Simulation summary

We ran r2SCAN+rVV10 on Pca2₁ ZrO$_2$ with 6.25% Nd on cation sites, compensated by vacancies on 1.56% of O sites ((001) film at 0% biaxial strain, one quasi-random Zr30Nd2O63 cell) and found that its mean Z* of Nd is 4.18 e, its mean Z* of Zr is 5.35 e and its mean Z* of O is -2.68 e.